Simulation summary

* rock-salt BaO (Fm-3m): BLYP lattice constant a 5.650 Å; vs experiment: a = 5.534 Å (cubic)